Relaxed structures from a DFT study of interstitial H in amorphous In-Si-Zn oxide (In:Si:Zn = 3:1:2)

They can include metastable forms and reference structures, such as a clean host or a free molecule. Learned potentials proposed many of the starting structures, and made any amorphous part.

A periodic cell (HIn30O85Si10Zn20, charge +1), relaxed in r2SCAN:
146
Lattice="12.1885 0 0 0 12.1885 0 0 0 12.1885" pbc="T T T"
O 2.491 11.221 0.032
O 0.025 1.378 0.14
O 6.393 5.817 0.157
Si 3.36 0.365 0.262
In 3.243 9.224 0.252
O 5.37 3.235 0.367
O 3.819 6.954 0.448
O 2.422 3.854 1.101
O 7.15 11.185 1.084
In 2.028 6.068 1.164
O 11.381 3.398 1.28
O 10.387 6.782 1.253
O 1.496 8.206 1.271
Zn 9.216 11.104 1.286
Zn 1.05 2.428 1.456
In 11.58 8.727 1.51
O 11.928 10.966 1.542
O 6.861 7.951 1.626
O 3.454 0.91 1.817
In 9.869 4.572 2.022
In 5.221 6.617 1.953
Zn 6.77 0.581 2.192
In 4.201 3.001 2.187
Zn 8.646 7.546 2.317
O 9.619 9.33 2.292
O 3.955 9.812 2.262
In 6.064 9.806 2.265
O 8.842 0.383 2.535
O 0.798 1.043 2.827
O 8.613 3.023 2.813
O 5.946 2.108 2.916
Si 0.341 11.667 2.88
O 5.199 4.873 3.031
O 1.096 5.581 2.984
O 8.398 5.711 3.044
H 1.564 4.757 3.242
In 2.152 8.772 3.203
O 3.537 7.096 3.308
O 1.692 10.845 3.3
In 3.637 11.669 3.431
Si 9.091 1.613 3.517
O 12.056 8.24 3.627
O 5.758 11.535 3.587
In 6.909 3.864 3.671
O 2.937 3.435 3.814
O 10.612 1.957 3.964
O 10.862 4.697 4.043
O 11.456 11.375 4.093
O 6.23 8.708 4.192
Zn 1.758 1.94 4.261
In 10.267 9.588 4.295
Si 11.066 3.243 4.834
In 0.346 6.459 4.804
O 8.755 7.92 4.751
Zn 4.524 8.033 4.77
O 8.194 1.394 4.872
O 3.082 0.752 5.02
In 3.788 4.932 4.997
In 9.252 5.891 4.99
O 3.11 9.379 5.038
O 8.144 10.323 5.017
O 0.428 3.019 5.184
Si 7.473 8.851 5.237
O 5.666 3.459 5.443
In 6.806 12.007 5.354
O 7.668 4.813 5.646
Zn 4.457 1.976 5.893
O 4.719 6.543 5.888
O 1.821 5.491 5.972
Zn 11.988 11.5 5.967
O 10.098 3.393 6.127
O 1.021 8.131 6.21
O 10.878 6.379 6.255
O 10.748 9.794 6.305
Si 2.179 9.283 6.385
O 5.125 0.304 6.639
Si 6.713 3.942 6.658
O 1.466 10.74 6.65
O 3.505 3.517 6.76
O 6.929 8.55 6.756
Zn 2.903 0.031 6.911
O 10.828 0.479 6.961
In 9.021 1.693 6.951
In 1.455 3.495 6.967
Zn 9.603 11.066 7.224
O 7.826 12.019 7.193
O 7.284 2.666 7.408
Zn 10.563 4.765 7.508
Zn 2.2 6.746 7.54
In 11.337 8.114 7.53
O 1.535 1.451 7.577
O 3.136 8.769 7.586
In 5.495 6.918 7.735
O 6.001 4.856 7.794
O 12.01 3.705 8.178
Zn 6.123 0.166 8.319
Zn 11.696 1.529 8.491
O 0.558 6.648 8.638
O 9.459 8.234 8.605
In 4.206 4.045 8.697
O 3.708 6.204 8.673
In 7.524 9.444 8.668
O 9.208 4.985 8.807
O 2.87 11.521 8.834
Zn 0.981 10.892 8.865
O 9.687 1.914 9.002
O 12.071 9.361 9.071
Zn 3.801 9.828 9.143
O 5.692 10.484 9.12
O 9.243 10.854 9.077
O 4.528 1.977 9.213
Zn 8.562 6.657 9.26
O 6.693 7.447 9.362
In 2.345 1.295 9.547
O 2.213 3.577 9.607
O 0.319 0.24 9.857
In 0.407 4.836 9.906
O 7.091 0.479 10.202
In 9.208 0.377 10.337
In 9.124 3.574 10.309
In 0.724 7.868 10.425
In 10.02 9.422 10.439
O 2.78 8.604 10.46
Zn 3.516 6.64 10.609
O 6.978 3.671 10.665
O 4.543 4.769 10.74
O 11.372 3.4 10.776
O 7.837 9.547 10.842
In 5.72 1.866 10.884
O 11.289 6.297 10.888
O 1.705 5.966 11.249
O 8.916 7.279 11.229
In 6.305 10.924 11.251
Zn 2.884 3.687 11.438
O 2.801 1.628 11.578
Si 5.912 4.479 11.612
In 6.839 7.809 11.581
O 11.64 8.986 11.662
O 10.064 11.26 11.718
O 9.556 1.985 11.818
Zn 12.077 11.71 11.811
O 4.917 0.2 11.939
Si 10.036 6.3 11.885
O 5.299 9.248 11.986
Si 11.092 2.511 12.103
O 9.335 4.846 12.115

A periodic cell (HIn30O85Si10Zn20, charge +1), relaxed in HSE06:
146
Lattice="12.1885 0 0 0 12.1885 0 0 0 12.1885" pbc="T T T"
O 2.555 11.205 0.037
O 0.006 1.404 0.132
O 6.377 5.816 0.153
In 3.257 9.212 0.247
Si 3.394 0.36 0.261
O 5.325 3.24 0.339
O 3.801 6.943 0.457
O 2.418 3.857 1.1
In 2.012 6.069 1.15
O 7.133 11.153 1.104
O 10.389 6.782 1.246
O 11.363 3.41 1.274
O 1.5 8.213 1.279
Zn 9.199 11.099 1.291
Zn 1.03 2.436 1.45
In 11.588 8.728 1.51
O 11.955 10.964 1.528
O 6.835 7.958 1.632
O 3.482 0.914 1.812
In 5.206 6.619 1.948
In 9.863 4.581 2.023
Zn 6.767 0.583 2.194
In 4.203 3.019 2.186
Zn 8.641 7.552 2.297
O 9.634 9.331 2.299
O 3.982 9.827 2.254
In 6.075 9.805 2.319
O 8.831 0.421 2.505
O 0.815 1.034 2.821
O 8.611 3.049 2.84
O 5.95 2.136 2.886
Si 0.362 11.657 2.868
O 5.207 4.882 3.025
O 1.13 5.606 2.993
O 8.42 5.728 3.046
H 1.599 4.788 3.249
In 2.185 8.78 3.186
O 3.571 7.134 3.3
O 1.717 10.845 3.284
In 3.646 11.687 3.415
Si 9.087 1.627 3.511
O 12.054 8.234 3.625
O 5.759 11.549 3.602
In 6.897 3.87 3.67
O 2.95 3.452 3.815
O 10.61 1.961 3.953
O 10.867 4.695 4.043
O 11.477 11.349 4.074
O 6.239 8.717 4.222
Zn 1.773 1.947 4.252
In 10.288 9.562 4.297
Si 11.068 3.242 4.826
In 0.349 6.469 4.808
O 8.762 7.924 4.766
Zn 4.529 8.029 4.789
O 8.203 1.381 4.863
O 3.093 0.75 5.017
In 3.789 4.919 5.026
In 9.253 5.895 4.982
O 3.086 9.354 5.044
O 8.147 10.325 5.029
O 0.427 3.007 5.181
Si 7.488 8.855 5.257
O 5.667 3.461 5.443
In 6.822 12.008 5.357
O 7.666 4.821 5.635
Zn 4.466 1.971 5.912
O 4.716 6.532 5.901
O 1.816 5.492 5.969
Zn 11.969 11.49 5.954
O 10.108 3.384 6.123
O 10.873 6.382 6.245
O 0.998 8.13 6.219
O 10.739 9.784 6.303
Si 2.157 9.278 6.385
O 5.153 0.304 6.634
Si 6.72 3.944 6.648
O 1.453 10.736 6.644
O 3.492 3.515 6.765
O 6.947 8.546 6.771
Zn 2.876 0.028 6.904
In 9.033 1.694 6.947
O 10.827 0.472 6.968
In 1.444 3.493 6.956
Zn 9.603 11.061 7.234
O 7.847 12.039 7.18
O 7.311 2.681 7.388
Zn 10.564 4.761 7.505
Zn 2.189 6.754 7.547
In 11.332 8.116 7.538
O 1.541 1.465 7.591
O 3.108 8.773 7.588
In 5.505 6.886 7.74
O 5.992 4.836 7.788
O 12.025 3.724 8.179
Zn 6.155 0.102 8.305
Zn 11.696 1.524 8.495
O 0.55 6.655 8.648
O 9.469 8.231 8.624
In 4.184 4.052 8.698
O 3.71 6.205 8.664
In 7.519 9.404 8.693
O 9.207 4.974 8.808
O 2.868 11.527 8.828
Zn 0.98 10.893 8.873
O 9.682 1.904 9.006
O 12.063 9.362 9.077
Zn 3.792 9.828 9.142
O 5.704 10.462 9.122
O 9.213 10.84 9.082
O 4.504 2.011 9.237
Zn 8.581 6.649 9.28
O 6.695 7.429 9.356
In 2.349 1.297 9.549
O 2.206 3.584 9.633
O 0.327 0.245 9.86
In 0.41 4.839 9.913
O 7.084 0.46 10.209
In 9.189 0.375 10.327
In 9.125 3.575 10.305
In 0.704 7.871 10.426
In 10.01 9.428 10.441
O 2.751 8.602 10.468
Zn 3.489 6.641 10.605
O 6.978 3.663 10.684
O 4.547 4.787 10.723
O 11.36 3.417 10.773
In 5.731 1.868 10.862
O 11.268 6.29 10.874
O 7.834 9.53 10.855
O 8.895 7.258 11.242
O 1.675 5.989 11.255
In 6.303 10.907 11.264
Zn 2.924 3.651 11.449
O 2.801 1.602 11.577
Si 5.899 4.481 11.605
In 6.831 7.8 11.583
O 11.602 8.953 11.666
O 10.046 11.27 11.711
O 9.549 1.994 11.8
Zn 12.039 11.746 11.81
O 4.95 0.218 11.938
Si 10.032 6.295 11.885
O 5.283 9.217 11.913
Si 11.074 2.533 12.096
O 9.338 4.841 12.122

A periodic cell (In30O85Si10Zn20), relaxed in r2SCAN:
145
Lattice="12.1885 0 0 0 12.1885 0 0 0 12.1885" pbc="T T T"
O 2.494 11.203 0.022
O 12.178 1.396 0.12
O 6.411 5.816 0.106
Si 3.362 0.341 0.273
In 3.242 9.202 0.255
O 5.429 3.224 0.398
O 3.8 6.899 0.478
O 7.159 11.154 1.087
O 2.414 3.799 1.179
In 1.99 6.014 1.209
O 10.4 6.803 1.208
O 11.349 3.424 1.262
O 1.506 8.207 1.262
Zn 9.238 11.126 1.263
Zn 1.01 2.407 1.451
In 11.592 8.751 1.49
O 11.884 10.983 1.508
O 6.893 7.974 1.569
O 3.458 0.869 1.831
In 5.311 6.588 1.897
In 9.816 4.603 1.981
Zn 6.776 0.547 2.188
In 4.215 2.94 2.193
O 3.983 9.804 2.232
Zn 8.686 7.597 2.26
O 9.611 9.37 2.284
In 6.081 9.794 2.288
O 8.85 0.459 2.463
O 0.819 0.997 2.791
O 5.955 2.057 2.93
O 8.574 3.096 2.865
Si 0.351 11.624 2.852
O 5.182 4.84 2.988
O 8.43 5.803 3.028
O 1.61 5.949 3.241
In 2.2 8.633 3.208
O 1.673 10.737 3.218
O 3.862 7.219 3.333
In 3.608 11.596 3.434
Si 9.098 1.657 3.487
O 11.972 8.25 3.601
O 5.754 11.519 3.607
In 6.828 3.812 3.767
O 10.632 2.023 3.871
O 3.218 3.239 4.032
O 10.944 4.767 3.966
O 11.473 11.379 4.078
Zn 1.756 1.928 4.208
O 6.325 8.758 4.202
In 10.318 9.572 4.29
In 3.381 5.302 4.551
Si 11.103 3.296 4.753
In 0.273 6.44 4.76
O 8.804 7.986 4.821
O 8.255 1.379 4.861
Zn 4.657 8.127 4.889
O 2.985 0.654 4.986
In 9.232 5.921 4.973
O 3.11 9.376 5.024
O 0.451 3.021 5.127
O 8.171 10.407 5.168
Si 7.526 8.915 5.289
In 6.739 12.108 5.38
O 5.923 3.18 5.572
Zn 4.299 2.114 5.665
O 7.585 4.957 5.657
O 4.462 6.571 5.933
O 10.107 3.464 6.025
O 1.722 5.479 5.998
Zn 12.003 11.492 5.963
O 10.851 6.396 6.241
O 1.015 8.14 6.178
O 10.764 9.822 6.304
Si 2.175 9.28 6.376
O 5.029 0.38 6.604
Si 6.793 3.964 6.723
O 1.475 10.739 6.662
O 3.505 3.494 6.813
O 6.889 8.562 6.759
Zn 2.956 0.046 6.907
O 10.813 0.475 6.911
In 9.068 1.726 6.926
In 1.481 3.475 6.927
Zn 9.501 11.091 7.117
O 7.742 12.172 7.224
Zn 10.591 4.772 7.467
Zn 2.232 6.712 7.507
In 11.342 8.128 7.502
O 1.508 1.423 7.584
O 7.602 2.936 7.619
O 3.129 8.772 7.585
In 5.425 6.882 7.718
O 5.963 4.855 7.798
O 12.029 3.705 8.135
Zn 5.977 0.24 8.324
Zn 11.732 1.489 8.454
O 0.586 6.651 8.633
O 9.451 8.25 8.561
In 4.196 3.996 8.693
O 3.683 6.182 8.732
In 7.489 9.464 8.65
O 9.316 5.049 8.832
Zn 0.997 10.879 8.837
O 2.882 11.513 8.844
O 9.777 1.891 8.991
O 9.216 10.86 8.999
O 12.062 9.359 9.06
O 5.668 10.516 9.107
O 4.591 1.898 9.222
Zn 8.546 6.679 9.208
Zn 3.791 9.81 9.157
O 6.677 7.443 9.321
In 2.351 1.278 9.555
O 2.214 3.523 9.64
O 0.334 0.209 9.86
In 0.413 4.825 9.867
O 7.098 0.472 10.248
In 9.117 3.563 10.232
In 9.198 0.374 10.289
In 0.716 7.86 10.415
In 10.029 9.439 10.375
O 2.755 8.573 10.471
O 6.987 3.663 10.649
Zn 3.498 6.599 10.652
O 11.365 3.425 10.759
O 4.533 4.699 10.756
O 7.838 9.556 10.805
In 5.735 1.851 10.929
O 11.32 6.311 10.871
O 8.931 7.297 11.184
In 6.3 10.914 11.248
O 1.706 5.864 11.297
Zn 2.839 3.694 11.477
In 6.85 7.813 11.527
O 2.817 1.614 11.594
Si 5.924 4.457 11.601
O 11.632 8.997 11.64
O 10.053 11.265 11.669
O 9.534 2.01 11.784
Si 10.047 6.315 11.841
Zn 12.064 11.722 11.776
O 5.276 9.21 11.895
O 4.925 0.178 11.97
Si 11.065 2.538 12.077
O 9.333 4.867 12.072

A periodic cell (In30O85Si10Zn20), relaxed in HSE06:
145
Lattice="12.1885 0 0 0 12.1885 0 0 0 12.1885" pbc="T T T"
O 2.561 11.184 0.026
O 12.16 1.419 0.112
O 6.398 5.816 0.101
In 3.258 9.188 0.249
Si 3.395 0.335 0.269
O 5.388 3.227 0.372
O 3.793 6.893 0.493
O 7.147 11.128 1.105
O 2.411 3.801 1.177
In 1.991 6.017 1.206
O 10.41 6.811 1.195
O 11.333 3.431 1.262
O 1.516 8.218 1.273
Zn 9.223 11.127 1.266
Zn 0.99 2.411 1.447
In 11.604 8.754 1.487
O 11.918 10.978 1.495
O 6.875 7.978 1.574
O 3.481 0.874 1.821
In 5.31 6.585 1.892
In 9.817 4.615 1.987
Zn 6.775 0.547 2.191
In 4.215 2.956 2.193
Zn 8.693 7.61 2.229
O 4.008 9.802 2.233
O 9.627 9.38 2.288
In 6.093 9.792 2.329
O 8.839 0.494 2.442
O 0.836 0.989 2.788
Si 0.375 11.614 2.843
O 5.952 2.074 2.903
O 8.572 3.123 2.89
O 5.202 4.843 2.974
O 8.473 5.835 3.029
O 1.619 5.983 3.235
In 2.243 8.637 3.19
O 1.701 10.737 3.21
O 3.885 7.217 3.338
In 3.619 11.616 3.411
Si 9.091 1.674 3.485
O 11.953 8.233 3.595
O 5.755 11.531 3.619
In 6.813 3.799 3.771
O 10.627 2.028 3.867
O 3.221 3.271 4.021
O 10.951 4.764 3.978
O 11.495 11.352 4.061
Zn 1.773 1.936 4.204
O 6.331 8.777 4.23
In 10.342 9.546 4.288
In 3.374 5.323 4.544
Si 11.105 3.294 4.754
In 0.274 6.446 4.756
O 8.804 8.001 4.842
O 8.255 1.373 4.853
Zn 4.664 8.123 4.906
O 3.006 0.661 4.972
In 9.228 5.938 4.971
O 3.087 9.338 5.028
O 0.45 3.01 5.125
O 8.161 10.419 5.201
Si 7.532 8.926 5.314
In 6.742 12.115 5.386
O 5.929 3.176 5.572
O 7.594 4.95 5.645
Zn 4.303 2.117 5.687
O 4.484 6.556 5.934
O 10.124 3.449 6.033
O 1.723 5.486 5.984
Zn 11.984 11.481 5.953
O 10.845 6.4 6.233
O 0.988 8.14 6.186
O 10.754 9.813 6.297
Si 2.153 9.271 6.375
O 5.037 0.373 6.605
Si 6.802 3.962 6.715
O 1.469 10.736 6.65
O 3.484 3.479 6.831
O 6.898 8.562 6.777
Zn 2.946 0.042 6.898
O 10.803 0.465 6.915
In 9.075 1.728 6.924
In 1.469 3.475 6.918
Zn 9.484 11.089 7.113
O 7.747 0.014 7.218
Zn 10.591 4.771 7.469
Zn 2.218 6.716 7.514
In 11.336 8.131 7.508
O 1.508 1.432 7.596
O 7.621 2.946 7.602
O 3.103 8.771 7.585
In 5.429 6.847 7.723
O 5.956 4.831 7.789
O 12.049 3.732 8.14
Zn 5.994 0.196 8.315
Zn 11.732 1.479 8.456
O 0.581 6.656 8.644
O 9.462 8.247 8.58
In 4.179 3.995 8.694
O 3.682 6.175 8.722
In 7.48 9.43 8.674
O 9.306 5.035 8.831
Zn 0.995 10.88 8.838
O 2.879 11.517 8.837
O 9.774 1.883 8.995
O 9.184 10.847 8.997
O 12.055 9.36 9.063
O 5.676 10.501 9.113
O 4.575 1.923 9.243
Zn 8.563 6.674 9.228
Zn 3.782 9.81 9.154
O 6.674 7.427 9.317
In 2.355 1.278 9.551
O 2.209 3.527 9.666
O 0.342 0.211 9.862
In 0.421 4.83 9.88
In 9.122 3.566 10.233
In 9.181 0.371 10.273
O 7.096 0.456 10.259
In 0.698 7.862 10.415
In 10.023 9.447 10.371
O 2.732 8.568 10.479
Zn 3.471 6.596 10.648
O 6.989 3.657 10.666
O 4.536 4.715 10.741
O 11.356 3.443 10.761
O 7.836 9.542 10.815
In 5.749 1.854 10.913
O 11.297 6.308 10.851
O 8.908 7.276 11.197
O 1.677 5.898 11.31
In 6.301 10.901 11.259
Zn 2.878 3.654 11.488
In 6.842 7.805 11.527
O 2.816 1.586 11.588
Si 5.914 4.458 11.595
O 11.599 8.97 11.64
O 10.037 11.275 11.659
O 9.527 2.018 11.767
Si 10.045 6.313 11.84
O 5.268 9.189 11.843
Zn 12.029 11.754 11.771
O 4.958 0.196 11.971
Si 11.047 2.558 12.073
O 9.34 4.864 12.086

A periodic cell (HIn30O85Si10Zn20, charge +1), relaxed in r2SCAN:
146
Lattice="12.1885 0 0 0 12.1885 0 0 0 12.1885" pbc="T T T"
Si 11.287 2.516 0.03
O 6.418 5.782 0.142
Si 3.327 0.401 0.225
In 3.257 9.304 0.185
O 5.375 3.226 0.281
O 3.898 7.074 0.337
O 0.078 1.243 0.352
O 2.639 4.149 1.038
In 2.104 6.271 1.136
O 7.151 11.185 1.063
O 10.337 6.8 1.223
O 1.508 8.351 1.206
H 0.359 1.21 1.338
Zn 9.214 11.074 1.301
O 11.53 3.415 1.407
In 11.551 8.68 1.495
O 6.829 7.924 1.59
O 11.887 10.875 1.582
O 3.474 0.892 1.788
In 5.209 6.558 1.879
In 9.883 4.553 2.024
In 4.184 2.978 2.082
Zn 6.749 0.565 2.174
O 3.934 9.837 2.222
In 6.04 9.79 2.206
Zn 1.108 3.832 2.32
Zn 8.612 7.527 2.278
O 9.577 9.301 2.295
O 8.81 0.354 2.546
O 0.671 0.953 2.748
O 0.847 5.707 2.702
O 8.606 3.005 2.785
O 5.923 2.114 2.851
Si 0.286 11.583 2.921
O 5.145 4.841 3.025
O 8.406 5.695 3.026
O 3.456 7.057 3.175
In 2.118 8.797 3.174
O 1.675 10.844 3.352
In 3.64 11.659 3.402
Si 9.048 1.594 3.515
O 2.73 3.381 3.608
In 6.884 3.839 3.644
O 12.036 8.274 3.625
O 5.76 11.522 3.562
O 10.563 1.904 3.985
O 10.854 4.625 4.046
Zn 1.681 1.788 4.148
O 6.206 8.679 4.145
O 11.412 11.315 4.139
In 10.228 9.544 4.302
In 0.324 6.385 4.62
Zn 4.499 7.955 4.657
O 8.718 7.894 4.762
O 8.137 1.411 4.865
Si 11.039 3.176 4.852
In 3.672 4.872 4.867
O 3.069 0.752 4.99
In 9.24 5.874 4.979
O 3.139 9.34 4.974
O 8.108 10.293 5.032
O 0.406 2.908 5.149
Si 7.424 8.822 5.216
In 6.797 11.988 5.34
O 5.646 3.415 5.409
O 7.655 4.773 5.592
O 1.742 5.411 5.844
O 4.617 6.475 5.793
Zn 4.449 1.944 5.892
Zn 11.991 11.426 6.005
O 10.104 3.363 6.161
O 10.894 6.359 6.194
O 1.129 8.077 6.24
O 10.734 9.756 6.314
Si 2.273 9.254 6.367
O 5.112 0.273 6.616
Si 6.685 3.933 6.618
O 1.514 10.696 6.628
O 3.462 3.499 6.674
O 6.859 8.52 6.728
Zn 2.892 0.008 6.89
In 1.418 3.439 6.917
O 10.826 0.45 6.976
In 9.009 1.686 6.977
Zn 9.596 11.045 7.233
O 7.829 12.034 7.182
O 7.274 2.685 7.406
Zn 2.117 6.651 7.42
Zn 10.591 4.782 7.503
In 11.35 8.08 7.497
O 3.336 8.827 7.511
O 1.506 1.421 7.588
In 5.39 6.965 7.641
O 5.972 4.891 7.718
O 12.024 3.704 8.188
Zn 6.132 0.186 8.298
Zn 11.714 1.489 8.5
In 4.202 4.056 8.626
O 3.628 6.201 8.578
O 0.521 6.638 8.596
O 9.438 8.201 8.579
In 7.512 9.405 8.649
O 2.867 11.542 8.83
O 9.284 4.965 8.862
Zn 1.001 10.886 8.899
O 9.728 1.913 9.038
O 12.07 9.361 9.036
O 4.559 1.972 9.134
Zn 3.848 9.871 9.106
O 5.735 10.525 9.105
O 9.235 10.854 9.085
Zn 8.506 6.614 9.226
O 6.632 7.43 9.313
In 2.367 1.316 9.536
O 2.261 3.598 9.565
O 0.317 0.227 9.917
In 0.45 4.858 9.894
O 7.154 0.508 10.232
In 9.274 0.374 10.375
In 9.195 3.539 10.358
In 0.739 7.887 10.386
O 2.792 8.668 10.393
In 10.009 9.397 10.41
Zn 3.536 6.678 10.524
O 7.04 3.659 10.638
O 4.608 4.812 10.64
In 5.713 1.86 10.835
O 7.843 9.504 10.823
O 11.681 3.318 10.89
O 11.302 6.296 10.883
O 1.732 6.065 11.188
O 8.868 7.192 11.19
In 6.354 10.95 11.229
Zn 2.873 3.737 11.406
O 2.82 1.692 11.55
Si 5.942 4.472 11.54
In 6.795 7.795 11.543
O 11.64 9.003 11.635
O 10.074 11.234 11.736
Zn 12.128 11.569 11.816
O 4.87 0.182 11.858
O 9.75 2.014 11.875
Si 10.036 6.287 11.858
O 5.323 9.31 11.974
O 9.434 4.789 12.122
O 2.411 11.278 12.18

A periodic cell (HIn30O85Si10Zn20, charge +1), relaxed in HSE06:
146
Lattice="12.1885 0 0 0 12.1885 0 0 0 12.1885" pbc="T T T"
Si 11.281 2.545 0.034
O 6.399 5.779 0.146
Si 3.361 0.398 0.22
In 3.271 9.294 0.18
O 5.34 3.224 0.26
O 3.883 7.067 0.349
O 0.069 1.274 0.369
O 2.639 4.161 1.041
In 2.089 6.277 1.119
O 7.134 11.153 1.08
O 10.35 6.799 1.216
O 1.514 8.355 1.207
H 0.345 1.228 1.35
Zn 9.196 11.07 1.302
O 11.525 3.441 1.408
In 11.557 8.684 1.492
O 6.806 7.928 1.6
O 11.912 10.873 1.558
O 3.496 0.903 1.779
In 5.192 6.563 1.882
In 9.876 4.559 2.027
In 4.186 2.997 2.084
Zn 6.746 0.567 2.174
O 3.959 9.851 2.216
Zn 1.113 3.864 2.327
Zn 8.611 7.531 2.257
O 9.587 9.303 2.296
In 6.05 9.788 2.257
O 8.801 0.393 2.51
O 0.889 5.734 2.73
O 0.68 0.942 2.752
O 5.927 2.139 2.822
O 8.604 3.029 2.81
Si 0.302 11.571 2.903
O 5.149 4.854 3.031
O 8.427 5.711 3.025
O 3.492 7.095 3.178
In 2.149 8.803 3.152
O 1.695 10.84 3.329
In 3.645 11.677 3.379
Si 9.046 1.606 3.508
O 2.746 3.388 3.615
In 6.871 3.841 3.644
O 12.026 8.271 3.609
O 5.758 11.536 3.572
O 10.563 1.909 3.976
O 10.853 4.626 4.046
Zn 1.692 1.792 4.145
O 11.422 11.286 4.109
O 6.204 8.686 4.175
In 10.243 9.515 4.297
In 0.333 6.41 4.636
Zn 4.494 7.958 4.693
Si 11.04 3.18 4.843
O 8.718 7.896 4.771
O 8.148 1.393 4.854
In 3.673 4.871 4.887
O 3.077 0.743 4.985
In 9.238 5.877 4.971
O 3.101 9.318 4.985
O 8.1 10.291 5.042
O 0.408 2.915 5.142
Si 7.431 8.822 5.234
In 6.81 11.99 5.339
O 5.655 3.405 5.409
O 7.657 4.775 5.583
O 4.631 6.463 5.81
Zn 4.454 1.938 5.907
O 1.755 5.434 5.85
Zn 11.951 11.424 5.98
O 10.116 3.35 6.158
O 10.88 6.36 6.189
O 1.059 8.087 6.209
O 10.712 9.746 6.307
Si 2.205 9.254 6.351
O 5.141 0.272 6.608
Si 6.699 3.919 6.606
O 1.473 10.704 6.608
O 3.455 3.501 6.675
O 6.875 8.505 6.744
Zn 2.85 0.006 6.874
In 1.413 3.453 6.906
O 10.822 0.444 6.989
In 9.025 1.68 6.975
Zn 9.589 11.036 7.242
O 7.849 12.046 7.168
O 7.306 2.685 7.388
Zn 2.139 6.699 7.437
Zn 10.587 4.773 7.5
In 11.342 8.082 7.503
O 3.216 8.804 7.524
O 1.51 1.446 7.6
In 5.442 6.903 7.647
O 5.976 4.851 7.718
O 12.043 3.73 8.185
Zn 6.161 0.115 8.281
Zn 11.72 1.491 8.508
In 4.185 4.06 8.629
O 3.662 6.205 8.578
O 0.532 6.657 8.6
O 9.449 8.198 8.599
In 7.507 9.362 8.677
O 2.862 11.545 8.807
O 9.286 4.946 8.869
Zn 0.995 10.891 8.905
O 9.727 1.904 9.048
O 12.059 9.365 9.04
Zn 3.825 9.858 9.088
O 5.738 10.489 9.101
O 9.206 10.839 9.091
O 4.54 2.001 9.154
Zn 8.541 6.605 9.255
O 6.649 7.404 9.315
In 2.382 1.319 9.53
O 2.26 3.609 9.582
O 0.33 0.234 9.924
In 0.459 4.866 9.895
O 7.144 0.484 10.236
In 9.252 0.371 10.363
In 9.202 3.539 10.365
In 0.725 7.894 10.383
O 2.768 8.668 10.402
In 10.003 9.406 10.409
Zn 3.519 6.678 10.524
O 4.616 4.818 10.63
O 7.044 3.647 10.665
In 5.727 1.862 10.814
O 7.843 9.487 10.836
O 11.688 3.334 10.895
O 11.285 6.284 10.861
O 1.71 6.085 11.191
O 8.853 7.171 11.211
In 6.349 10.93 11.239
Zn 2.901 3.707 11.418
O 2.824 1.668 11.54
Si 5.932 4.469 11.54
In 6.795 7.784 11.553
O 11.599 8.957 11.634
O 10.059 11.248 11.726
Zn 12.09 11.625 11.813
O 4.905 0.201 11.859
O 9.757 2.027 11.866
Si 10.041 6.282 11.86
O 5.312 9.278 11.913
O 9.445 4.784 12.13
O 2.476 11.265 12.181
